With r2SCAN+rVV10, we obtain for AlCl3 on clean Pd(111) (coverage 0.95 per nm², intact) a shortest bond from adsorbate Cl to surface Pd of 2.62 Å, a shortest bond from adsorbate Al to surface Pd of 2.53 Å and a largest change in Al-Cl bond length on adsorption of 0.109 Å.